First-principles data

HSE06 hybrid DFT predicts that S on O's site in bixbyite In2O3 in Ia-3 (charge +1, spin 1/2, about C1 symmetry, nucleus: In with 6 O at 2.12 to 2.25 Å, 3.57 Å from the atom with the most spin) (remark: this charge is never the stable one) has a ¹¹⁵In nuclear quadrupole coupling constant of 138 MHz, an EFG asymmetry (V$_{xx}$ − V$_{yy}$)/V$_{zz}$ of 0.71, an atomic spin population (Voronoi partitioning) of -0.004 electrons, an integrated s spin density inside the atomic PAW sphere of -0.002 electrons and a PAW-sphere p spin population of the atom of -0.003 electrons.
ωB97M-V//ωB97X-D3(BJ) predicts that the gas-phase dissociation IrCp(C2Me2)(CO)⁺ → IrCp(C2Me2)⁺ + CO (C2Me2: 2-butyne) (remark: not checked against measurements) has a dissociation energy at 0 K of 1.39 eV.
r2SCAN+rVV10 gives the anatase polymorph of TiO$_2$ with 1 Al and 1 P incorporated substitutionally at Ti sites for every 8 formula units (lowest arrangement found, stress-free, space group P1) (remark: not checked against measurements) an effective CN of Al atoms of 5.6, a maximum Al displacement from the ideal position of 0.16 Å, an average bond length at the P sites of 1.547 Å, a shortest P bond length of 1.520 Å, an effective CN of P atoms of 4 and a maximum P displacement from the ideal position of 0.61 Å.
r2SCAN+rVV10 gives a Ti atom (in C12H33N4Ti; bonded to 4 N, and to O of the surface) of reacted Ti(NEtMe)4 (turned into C12H33N4Ti (with H from the slab, on O)) on hydroxylated α-cristobalite SiO$_2$(101) (single silanols, 4.9 OH/nm²) (coverage 0.61 per nm²) (remark: other products may be lower) a minimum bond distance r$_{min}$(Ti–N) of 1.90 Å, a longest Ti–N bond length of 2.28 Å, a Ti–O(surf) bond length of 1.99 Å and a vertical distance above the highest heavy atom of the adsorbate-free surface of 1.9 Å.
r2SCAN meta-GGA predicts that Mg on Sc's site in cubic Sc2O3 in Ia-3 (on the 24d site with 6 O neighbours at a mean 2.12 Å) has a N$_{unpaired}$ (q = +1) of 0.0, a N$_{unpaired}$ (q = 0) of 1 and a N$_{unpaired}$ (q = -1) of 0.0.
HSE06 + Boltzmann transport with a constant mean free path predicts that tetragonal Hf$_2$Pt$_3$ in I4/mmm (r2SCAN structure) (remark: the same calculation in r2SCAN missed its lab check; the lattice has imaginary phonons at 295 K in one or more functionals) has a n$_H$(295 K) from the magnitude of the mean Hall coefficient of 5.65 ×10²² cm⁻³ and a ratio of Hall mobility to mean free path (in nm) at 295 K of 0.816 cm2/V·s.
HSE06 on r2SCAN+rVV10 geometries gives monoclinic (P21/c) Hf0.5Zr0.5O2 with Nd on 18.8% of the cation sites and compensating vacancies on 4.69% of the O sites (stress-free, one quasi-random Hf13Zr13Nd6O61 cell) (remark: not checked against measurements; a more distorted form of the stress-free monoclinic phase is lower; 4f levels left out) a calculated band gap E$_g$ (counting any defect levels) of 5.28 eV.
DFT (PBEsol) gives Al 3-mer on clean Si(100) reconstructed p(2×2) with buckled dimers (unreacted with the surface) (remark: the same calculation in r2SCAN+rVV10 missed its lab check) an energy of the heaped or upright form less the flat-lying form of 2.08 eV.
HSE06 hybrid DFT predicts that the point defect $\mathrm{W_{Si}}$ in orthorhombic Si$_2$ON$_2$ (disilicon dinitride oxide) in Cmc2$_1$ has a ZPL of the conduction-band-to-defect transition (initial charge state +1) of 3.59 eV, a Franck–Condon shift for electron capture at charge +1 of 0.95 eV, a mean phonon energy of the q → q − 1 electron-capture transition with q = +1 of 111 meV, a lower bound on the Huang–Rhys factor S for electron capture in charge state +1 of 8.6, a classical barrier for electron capture by multiphonon emission at a center of charge +1 of 1.84 eV and a peak emission energy E$_{em}$ for electron capture at charge +1 (if radiative) of 2.64 eV.
DD-r2SCAN gives the point defect $\mathrm{B_{C}}$ in 4H-silicon carbide (on the quasi-cubic site of C, net spin 2 μB at charge +1 and 1 μB at charge 0) (remark: such values missed their lab check) a Franck–Condon relaxation energy in charge state +1 after a vertical transition from charge state 0 of 0.29 eV, a S$_{HR}$ in charge state +1, from the geometry of charge state 0 of 4.3, an effective phonon energy at charge +1, +1/0 configuration coordinate of 54 meV, a Franck–Condon relaxation energy in charge state 0 after a vertical transition from charge state +1 of 0.38 eV, a S$_{HR}$ in charge state 0, from the geometry of charge state +1 of 5.2 and an effective phonon energy at charge 0, +1/0 configuration coordinate of 65 meV.
harmonic transition-state theory on r2SCAN+rVV10//rev-vdW-DF2 gives the reaction TiF4* → TiF3* + F* on Al-terminated γ-TiAl(110) (remark: the same calculation in rev-vdW-DF2 missed its lab check on barriers; the energy of spin polarization is rev-vdW-DF2's; the slab's lower magnetic state isn't used) a log10(k$_{rev}$/s⁻¹) at 300 °C, per site at unit coverages of 10.8.
RPBE//r2SCAN+rVV10 gives the etch step *AlF + *F → AlF2(g) (the Al is an adatom, and takes F from the terrace) on (111) surface of aluminum carrying 0.9 F per nm² on the terrace (1.10 nm² cell) (remark: not checked against measurements; the open-shell product is less sure) a desorption energy (E$_{des}$) of the gas-phase product of 1.70 eV.
a collision-limit estimate on ωB97M-V//PBE0-D3(BJ) gives the gas-phase reaction AlCl2 → AlCl + Cl (remark: not checked against measurements) a log10 k$_∞$ (s⁻¹), upper bound, 200 °C of -15.4, a log10 k$_∞$ (s⁻¹), upper bound, 300 °C of -10.1 and a log10 k$_∞$ (s⁻¹), upper bound, 400 °C of -6.3.
HSE06 on r2SCAN geometries gives a Zn atom (bonded to 4 O; 3.54 Å from the defect) at interstitial H (charge +1; as a hydroxyl; nearest metals Zn at 2.3 Å, Zn at 2.4 Å, Zn at 2.5 Å, Zn at 2.6 Å and Zn at 2.7 Å) in a-InZnO (In:Zn = 1:3) (remark: such values missed their lab check; a learned potential made the glass; the sign means little, as η is near 1) a ⁶⁷Zn C_Q of 19.0 MHz.
RPBE//rev-vdW-DF2 gives WO(OH)Cl$_2$* → WOCl$_2$* + OH* on W(110) (remark: further bonds break past the saddle) an activation energy from the adsorbed reactant of 0.95 eV.
DFT (PBEsol) predicts that randomly placed Si atoms on Rh sites in cubic Rh (rhodium) in Fm$\bar{3}$m (12.0 per 100 lattice sites) has a typical d$_{NN}$(Si–Si) of 2.96 Å, a typical nearest-neighbor distance from Si to Rh of 2.52 Å and a typical d$_{NN}$(Rh–Rh) of 2.63 Å.
r2SCAN meta-GGA predicts that an O atom (bonded to 1 Ga and 2 Zn; 2.68 Å from the defect) at interstitial H (charge -1; as H on metal; nearest metals Zn at 1.6 Å, Zn at 1.8 Å, Ga at 2.8 Å, Ga at 2.9 Å and Ga at 3.1 Å) in a-GaZnO (Ga:Zn = 1:2) (remark: such values missed their lab check; a learned potential made the glass; usually not the lowest form at this charge) has a C_Q (e²qQ/h) of ¹⁷O of 5.38 MHz and an electric-field-gradient (EFG) asymmetry η of 0.45.
harmonic transition-state theory on optB88-vdW//rev-vdW-DF2 predicts that the cyclo[CH(SiH)CHCHCHCH](a) → Cp(a) + SiH(a) step on a CoSi(100) slab with mixed Co–Si termination (remark: the same calculation in rev-vdW-DF2 missed its lab check on barriers) has a log10 of the forward rate constant in s⁻¹ at 200 °C of 6.7, a log10 of the forward rate constant in s⁻¹ at 300 °C of 8.0, a log10 of the forward rate constant in s⁻¹ at 400 °C of 8.9 and a log10(k$_{rev}$/s⁻¹) at 300 °C, per site at unit coverages of 8.4.
r2SCAN meta-GGA gives cubic GaAs (gallium arsenide) in F$\bar{4}$3m (in biaxial tension in (100), equal strains in the plane, free along its normal) a d(Ga–As) of the most stretched bond at biaxial strain ε = 10% of 2.553 Å, a d(Ga–As) of the most stretched bond at biaxial strain ε = 12% of 2.573 Å, a d(Ga–As) of the most stretched bond at biaxial strain ε = 14% of 2.592 Å, a d(Ga–As) of the most stretched bond at biaxial strain ε = 16% of 2.611 Å, a d(Ga–As) of the most stretched bond at biaxial strain ε = 18% of 2.628 Å and a d(Ga–As) of the most stretched bond at biaxial strain ε = 20% of 2.643 Å.
HSE06 hybrid DFT gives cation-substituted wurtzite AlN with 25 Mg and 25 Hf atoms per 100 cation sites and all dopants in every other cation layer perpendicular to the c axis (stress-free, Al24Mg12Hf12N48 cell, single domain) (remark: not checked against measurements) a piezoelectric stress constant e33 of 2.11 C/m², a piezoelectric stress constant e31 of -0.55 C/m², a piezoelectric stress constant e15 of -0.33 C/m² and an effective piezoelectric stress coefficient e$_{31}$,f of a clamped film of -1.86 C/m².
r2SCAN+rVV10 predicts that Ca-substituted polar orthorhombic HfO$_2$ with Ca on 3.12% of cation sites and 1.56% of the O sites vacant to compensate it ((111) film at -1% biaxial strain, one quasi-random Hf31CaO63 cell, lowest unconstrained path found for polarization reversal in 32 formula units) has a V‡ per cation site of 33.24 Å3 and a calculated band gap E$_g$ (at the transition state) of 4.19 eV.
r2SCAN meta-GGA gives hexagonal ZnO (zinc oxide) in P6$_3$mc (wurtzite structure, in shear on (10-10) along [0001], other stresses relaxed) a length of the most stretched Zn–O bond at 17.5% shear strain of 1.994 Å, a length of the most stretched Zn–O bond at 21% shear strain of 2.002 Å, a length of the most stretched Zn–O bond at 24.5% shear strain of 2.014 Å and a length of the most stretched Zn–O bond at 28% shear strain of 2.032 Å.
HSE06 hybrid DFT gives a germanium dangling bond back-bonded to three oxygen atoms near the interface of GeO$_2$ with Ge(001) (3.6 Å into the amorphous GeO2 from interface 2, Fermi level at the VBM of Ge, against H2 molecules) (remark: one site in one model; not checked against measurements) a formation energy relative to the H-passivated site (q = 0) of 1.28 eV and a formation energy relative to the H-passivated site (q = -1) of 1.89 eV.
r2SCAN+rVV10//rev-vdW-DF2 gives CH$_3$C(CH)N on Al/Ni-terminated NiAl(110) (remark: the same calculation in rev-vdW-DF2 missed its lab check) an E$_{form}$ (ref. CH$_4$(g), NH$_3$(g), H$_2$(g)) of 3.42 eV.